Calculated properties

WC-type niobium(III) nitride, (11-20) facet, slab thickness = 8.9 Å by GGA-PBEsol (remark: doubtful: it includes the strain energy of another functional's geometry) => E_surf 3.18 J/m²
tetragonal CaBe2Ge2 (P4/nmm) by PBE+D3 => density of states within about 0.4 eV of the Fermi energy 0.141 states/eV per atom